Q: What does DFT (r2SCAN) give for an O atom (neighbours In at 2.10 Å (which has 5 O), In at 2.21 Å (6 O), In at 2.21 Å (6 O); 2.48 Å from the defect) at an O vacancy (charge +2; the missing O was bonded to 3 In; nearest metals In at 2.5 Å, In at 2.7 Å, In at 2.8 Å, In at 2.9 Å and In at 3.6 Å) in In2O3 in the amorphous state (remark: such values missed their lab check; a learned potential made the glass)?
A: The ¹⁷O quadrupole coupling constant (C_Q) is 3.27 MHz and the asymmetry parameter of the nuclear quadrupole interaction is 0.32.

Q: What does HSE06 on r²SCAN geometries give for a Zn atom (bonded to 4 O; 3.17 Å from the defect) at an O vacancy (charge +2; the missing O was bonded to 2 In and 2 Zn; nearest metals Zn at 2.0 Å, In at 2.2 Å, In at 2.5 Å, Zn at 2.6 Å and Ga at 3.1 Å) in InGaZnO4 in the amorphous state (remark: such values missed their lab check; a learned potential made the glass; includes a lasting rearrangement of the glass)?
A: The electric quadrupole interaction constant C_Q(⁶⁷Zn) is -33.5 MHz.

Task: estimate the r²SCAN ΔSCF on r²SCAN+rVV10 geometries result for a surface Ru atom (bonded to H and 9 Ru, and to S of the adsorbate; 0.1 Å above the adsorbate-free surface's top heavy atom) beside reacted BuSH (split into C4H9S (on Ru) and H (on Ru)) on adsorbate-free Ru(0001) (surface concentration Γ = 0.99 nm⁻²) (remark: its lab check passed, but had no case like this; other products may be lower).
Answer: binding energy of the Ru 3d5/2 photoemission line (zero at the Fermi level, calibrated using one measured line) 279.78 eV, XPS chemical shift of Ru 3d5/2 from the substrate component -0.22 eV, initial-state contribution to the Ru 3d5/2 core-level shift relative to the substrate peak -0.20 eV and Ru 3d5/2 core-level shift from the substrate line (final-state part only) -0.02 eV

Q: What does DFT-PBEsol give for the asymmetric (-4 7 -1)/(1 -6 13) grain boundary with a misorientation of 67° in C11b MoSi2 (remark: not checked against measurements)?
A: The grain boundary energy is 2.18 J/m2.

Q: What does scalar-relativistic CCSD(T) give for a neutral He atom interacting with a neutral Ru atom in vacuum (energies in the center-of-mass system, collision at zero impact parameter, lowest state found) (remark: not checked against measurements; less sure, as one determinant describes the pair poorly)?
A: The apsis of the collision at 3000 eV is 0.1505 Å.

Task: estimate the transition-state theory on r²SCAN+rVV10 result for (cyclopentadienyl)tris(dimethylamido)hafnium adsorbed on a full inhibitor layer of butanoic acid (bound by nPrCOOH + OH* → C4H7O2* + H2O; 3.4 per nm²), less one molecule per cell, on a-SiO2 slab with 4.1 surface OH per nm² (A = 1.45 nm², P = 10 Pa) (remark: not checked against measurements; one patch of a glass that a learned potential made; the slab has a lower form; with estimated vibrations).
Answer: common logarithm of the fraction of sites occupied by the intact molecule at equilibrium at 250 °C, disregarding reactions -4.5

Q: What does harmonic transition-state theory on optB88-vdW//rev-vdW-DF2 give for protonation of adsorbed acac by CH3OH* to form Hacac* and CH3O* on Rh(111) (Hacac: acetylacetone (enol), acac: acetylacetonate) (remark: the same calculation in rev-vdW-DF2 missed its lab check on barriers; a lower minimum lies just before the saddle)?
A: The log10 of the forward rate constant in site⁻¹ s⁻¹ at 200 °C and unit coverages is 9.6, the log10 of the forward rate constant in site⁻¹ s⁻¹ at 300 °C and unit coverages is 9.8 and the log10 of the forward rate constant in site⁻¹ s⁻¹ at 400 °C and unit coverages is 10.0.

Q: What does r²SCAN+rVV10 give for Cl/Al(110) with 6.7 Cl atoms nm⁻² adsorbed on the originally clean surface (lateral cell area of 0.90 nm²)?
A: The mean net atomic charge (Bader) of added Cl with 2 Al neighbors is -0.88 e and the mean Cl-Al bond distance for added Cl coordinated to 2 Al is 2.354 Å.

Q: What does r²SCAN+rVV10 give for the reaction C6H6N* + H2 → aniline + H* at a full inhibitor layer of aniline (bound by aniline + OH* → C6H6N* + H2O; 2.7 per nm²) on a-TiO2 slab with 4.1 surface OH per nm² (lateral cell area: 1.46 nm²) (remark: one patch of a glass that a learned potential made)?
A: The q_B(reacting Ti, TS) from Bader charge analysis is 2.24 e and the q_B(reacting N, TS) from Bader charge analysis is -1.26 e.

Task: estimate the ωB97M(2)//PBE0-D3(BJ) result for the gas-phase reaction LaCp3(CO) → LaCp3 + CO (remark: not checked against measurements).
Answer: bond dissociation enthalpy at 298 K 40.1 kJ mol⁻¹

Task: estimate the harmonic transition-state theory on r²SCAN+rVV10//rev-vdW-DF2 result for the surface reaction SiClCH2CHCH2_ads → CH2CHCH2_ads + SiCl_ads at the Ni/Si-terminated (111) surface of NiSi (remark: the same calculation in rev-vdW-DF2 missed its lab check on barriers; the surface itself rearranges).
Answer: decadic logarithm of the forward rate coefficient in s⁻¹ at 200 °C 2.4, decadic logarithm of the forward rate coefficient in s⁻¹ at 300 °C 4.4 and decadic logarithm of the forward rate coefficient in s⁻¹ at 400 °C 5.9

Task: estimate the CCSD(T)//ωB97X-D3(BJ) result for gaseous InMe2Br (name: bromodimethylindium) (remark: not checked against measurements).
Answer: vertical ionization potential 9.55 eV, IP_ad 8.90 eV, adiabatic electron affinity EA_ad 0.92 eV and VDE (anion) 1.80 eV